* CdCu2SiSe3S (Cm): GW (G0W0 from r²SCAN) theoretical bandgap energy 1.72 eV
* Al0.733Co0.267P (F-43m), disordered solid solution: DFT-r2SCAN average magnitude of the local Co spin moment (atomic spheres) 1.12 μB
* Ga2InAu (R3m): DFT-r2SCAN Vzz(Au) 12.9 ×10²¹ V/m², EFG asymmetry parameter η at the Au site 0.00, abs(CQ) for Au 171 MHz, Au NQR frequency ν_NQR (highest line) 85.4 MHz
* double perovskite WMgSr2O6 (I4/m), W-on-Mg antisite (W_Mg), in the growth that favours it most: r²SCAN with HSE06 band edges formation energy at the VBM for charge state +3 -9.56 eV, formation energy at the VBM for charge state +2 -5.88 eV, formation energy at the VBM for charge state +1 -2.20 eV
* HgCaCl2 (R-3m): r²SCAN+rVV10 abs(CQ) for Hg 16.0 MHz, Hg NQR frequency ν_NQR (highest line) 8.01 MHz
* HgRbAsCl6 (P312): r²SCAN+rVV10 abs(CQ) for Hg 26.6 MHz, Hg NQR frequency ν_NQR (highest line) 13.3 MHz
* AuLaSi (Immm): DFT-r2SCAN abs(CQ) for Au 642 MHz, Au NQR frequency ν_NQR (highest line) 321 MHz
* CsRuSe2 (C2/c): r²SCAN+rVV10 shifted to the HSE06 gap 589 nm absorption coefficient due to k-conserving transitions 23 per μm
* Gd2TiRuO7 (Fd-3m), random alloy: DFT-r2SCAN total spin moment per atom 0.00 Bohr magnetons per atom
* 1L BiOBr contacted by TiSe2: r²SCAN+rVV10 with HSE06 band edges (remark: this method failed a lab check: a barrier's change between two contacts, against spectra) φBn 0.446 eV
* AlIn7P8 (F-43m), neutral Al vacancy defect (Vac_Al), Al-rich: r²SCAN+rVV10 (remark: ends as P on Al's site beside a vacancy of P) defect formation enthalpy ΔHf 4.63 eV
* Ca6IrPt (P-31c), 193Ir Mössbauer spectrum: DFT-r2SCAN Ir quadrupole splitting 0.38 mm/s, Vzz(Ir) 2.48 ×10²¹ V/m², EFG asymmetry parameter η at the Ir site 0.00